Computed values

## AgCoMo₃Nb₃ (R3), +0.75% (0001) biaxial strain
MACE-MPA-0 (machine-learned potential) results
volume: 16.2 Å³/atom

## MnO (R3̄m), (0001) in-plane biaxial strain of -1.5%, no out-of-plane cell relaxation
WC results
largest spin moment on one atom: 4.320 μB
measured: unstrained MnO (NaCl type, rhombohedrally distorted, R-3m): ordered moment 4.7 μB (for Mn)

## Ti₃TaSi₄ (Pmmm), (001) in-plane biaxial strain of +4.5%, no out-of-plane cell relaxation
PBEsol results
density of states within about 0.2 eV of the Fermi level: 0.654 states/eV per atom
energy relative to the unstrained cell: 49.90 meV/atom
mean in-plane stress, positive in tension: 11.21 GPa

## ScInO3 (R3c)
r2SCAN+D3(BJ)-ATM results
remark: without LO-TO splitting
highest zone-center phonon: 643 cm-1